Calculated properties

formula  case  method  remark  result
bare Ir(111)  W atom (in Cl3OW; bonded to O and 3 Cl, and to 2 Ir of the surface) of reacted WOCl4 (split into Cl3OW (on Ir) and Cl (on Ir)), coverage 0.98 per nm²  r2SCAN+rVV10  other products may be lower  internuclear distance of the tungsten-oxygen bond 1.78 Å; shortest W–Cl bond 2.29 Å; maximum W–Cl bond length 2.48 Å; minimum W–Ir bond distance to the substrate 2.40 Å; maximum bond length r_max(W–Ir_surf) 3.03 Å; z − z(top heavy atom of the adsorbate-free surface) 2.2 Å
(101)-oriented α-cristobalite SiO₂ with a single-silanol surface concentration of 4.9 × 10¹⁴ cm⁻²  W atom (bonded to O and 4 F, and to O of the surface) of intact adsorbed WOF4, 0.61 nm⁻² coverage  r2SCAN+rVV10  -  internuclear distance of the tungsten-oxygen bond 1.68 Å; shortest W–F bond 1.85 Å; maximum W–F bond length 1.88 Å; r(W_ads–O_surf) 2.34 Å; z − z(top heavy atom of the adsorbate-free surface) 2.2 Å
clean (010)-oriented NiSi surface (Pnma convention, b shorter than a and c)  W atom (in Cl3OW; bonded to O and 3 Cl, and to Si of the surface) of reacted WOCl4 (split into Cl3OW (on Ni and Si) and Cl (on Si)), 0.89 nm⁻² coverage  r2SCAN+rVV10  the thin slab distorts; the surface is metastable, as it has a lower form; other products may be lower  internuclear distance of the tungsten-oxygen bond 1.87 Å; shortest W–Cl bond 2.25 Å; maximum W–Cl bond length 2.42 Å; r(W_ads–Si_surf) 2.43 Å; z − z(top heavy atom of the adsorbate-free surface) 2.0 Å